## zinc-blende SiGe (F-43m), P–P complex (P_Ge–P_Si), an ordered alloy, charge +1, spin 1/2, about C3v symmetry, nucleus: Ge with 4 Si at 2.40 Å, 5.98 Å from the atom with the most spin, mean of 3 alike
HSE06 results
remark: the isotropic part lacks core polarization
principal HFCC A(⁷³Ge), smallest in magnitude: -7.38 MHz
⁷³Ge principal hyperfine coupling constant of intermediate magnitude: -7.54 MHz
principal ⁷³Ge HFCC of greatest magnitude: -8.98 MHz